r2SCAN+rVV10 run on PrAs [P4/mmm] (remark: 4f moments left out) finished: net magnetic moment μ = 0.00 μ_B/atom
r2SCAN meta-GGA run on Ca₂SiO₄ [Fddd] finished: net magnetic moment μ = 0.00 μ_B/atom